Q: What does r2SCAN give for hcp Ru Σ7 (213̄0)[0001] symmetrical tilt grain boundary with Ta impurity (substituting for Ru 1.1 Å from the boundary plane, one solute atom per 0.61 nm²) (remark: this method missed its lab check)?
A: The E_seg relative to a substitutional site in bulk Ru (negative if bound) is -0.46 eV.